BaCu2Si [Pmmn] by DFT (r2SCAN) → hyperbolic bandwidth 0.00 eV, average interband contribution to Im(ε) in the 800–2500 nm range 23
C14H6Dy2K2O18 [P-1] by r²SCAN+rVV10 → Pugh's ratio B/G 2.11, longitudinal wave velocity 4.49 km s⁻¹, S-wave velocity V_S 2.42 km s⁻¹, v_m 2.70 km s⁻¹, Debye temperature 358 K, κ_min 1.0 W/(m·K)
Zr2S3 [R-3] by DFT (r2SCAN) → N_4d(E_F) of Zr in states/(eV·Zr atom) 0.81, N_3p(E_F) of S in states/(eV·S atom) 0.084
K2HBO2 [Cmc21] by DFT (r2SCAN) → energy offset between the first and second valence bands 0.17 eV